Calculated properties

## MoOCl3 adsorbed on the (110) facet of Mo3Si with Si as the terminating layer
rev-vdW-DF2 results
nearest-neighbour Mo_ads–Si_surf distance: 2.48 Å
shortest Mo(adsorbate)–Mo(surface) bond length: 2.63 Å
nearest-neighbour Cl_ads–Mo_surf distance: 2.59 Å
nearest-neighbour Cl_ads–Si_surf distance: 2.39 Å
nearest-neighbour O_ads–Si_surf distance: 1.74 Å
nearest-neighbour O_ads–Mo_surf distance: 2.15 Å

## zircon-type HfSiO4, point defect Si_Hf, charge +1, spin 1/2, about C1 symmetry, nucleus: O with 1 Si at 1.67 Å and 1 Hf at 2.15 Å, with the most spin
HSE results
remark: a lower, rearranged state exists
principal component of A(¹⁷O) with the smallest absolute value: 64.1 MHz
¹⁷O principal hyperfine coupling constant (middle by magnitude): 65.2 MHz
largest-magnitude principal value of the ¹⁷O hyperfine tensor: -282 MHz
core contribution to the ¹⁷O Fermi contact term: 97.3 MHz

## cyclo[C(CH3)(SiI3)CHCHCHCH]* → cyclo[C(CH3)(SiI2)CHCHCHCH]* + I* on the Sc/Si-terminated ScSi(010) surface (axes c < a < b)
harmonic transition-state theory on optB88-vdW//rev-vdW-DF2 results
remark: the same calculation in rev-vdW-DF2 missed its lab check on barriers; a pose with a barely broken bond is lower; the program warned about an electronic state; it probably has a faster way to split; no saddle, as the path falls straight to the products; a reactant or product has no intact minimum
log10 of the reverse rate constant in s⁻¹ at 300 °C, per site at unit coverages: 2.6

## amorphous multicomponent oxide with In, Ga and Zn cations in a mole ratio of 2:1:1, In atom (neighbours O at 2.19, 2.20, 2.21, 2.21, 2.23 and 2.29 Å; nearest metal Zn at 3.25 Å; 3.28 Å from the defect) at interstitial H (charge 0; as H on metal; nearest metals Zn at 1.8 Å, Zn at 1.9 Å, In at 2.0 Å, Zn at 2.4 Å and Ga at 3.2 Å)
LAK on r2SCAN geometries results
remark: a learned potential made the glass; this form is never the stable one in HSE06
s-like net spin within the atom's PAW radius: -0.002 electrons
atomic p spin population (PAW sphere): -0.002 electrons
atomic d spin population ρd within the PAW radius: 0.001 electrons